With r2SCAN, we obtain for tetragonal HfRh₂Cu (space group P4/mmm, #123) a volume of 15 Å³/atom.
With r2SCAN+rVV10, we obtain for trigonal TiSi₂C₃ (space group P3m1, #156) a volume of 11 Å³/atom.
With PET-OMat-S+D3(BJ) (machine-learned potential), we obtain for triclinic C₈H₉NSe (space group P1̄, #2) (+1.5% biaxial strain in the (001) plane) a volume of 10 Å³/atom.
With MACE-MPA-0 (machine-learned potential), we obtain for tetragonal Nb₂MoRu₄Ag (space group P4/mmm, #123) (-1% biaxial strain in the (001) plane) (remark: doubtful: it relaxed to a cell whose proportions differ from the given one's by over 8%) a volume of 16 Å³/atom.